crystal; symmetry; system; method; remark; result
TaZr2C2N; P3m1; -; PET-OMAD-S (machine-learned potential); -; lowest optical-branch frequency at the BZ center (negative for an imaginary mode) 111.9 cm⁻¹
VTa2C3; Immm; -; PET-OMAD-S (machine-learned potential); -; lowest optical-branch frequency at the BZ center (negative for an imaginary mode) 49.59 cm⁻¹
In4As3P; P-43m; -; PET-OMat-S+D3(BJ) (machine-learned potential); -; lowest optical-branch frequency at the BZ center (negative for an imaginary mode) 47.85 cm⁻¹
ZrSSe; P3m1; +2.4% uniaxial strain along [11-20]; GFN1-xTB (tight binding); doubtful: it relaxed to a cell whose proportions differ from the given one's by over 8%; lowest optical-branch frequency at the BZ center (negative for an imaginary mode) 116.3 cm⁻¹
ordered Sn0.125Ge0.125Si0.75; R3m; under biaxial strain of +3.6% in the (0001) plane; r²SCAN; -; lowest optical-branch frequency at the BZ center (negative for an imaginary mode) 103.2 cm⁻¹
TiTaN2; P4/mmm; under biaxial strain of +0.8% in the (001) plane; revPBE; -; lowest optical-branch frequency at the BZ center (negative for an imaginary mode) 140.9 cm⁻¹
Zr2As3PS12; Pm; strained +2.25% in shear between [001] and [010]; r2SCAN+D3(BJ); -; "lowest optical-branch frequency at the BZ center (negative for an imaginary mode) 51.14 cm⁻¹; average high-frequency dielectric constant 6.276; mean long-wavelength refractive index 2.505"
CPb3; P-4m2; -; PET-OMat-S (machine-learned potential); -; lowest optical-branch frequency at the BZ center (negative for an imaginary mode) 25.12 cm⁻¹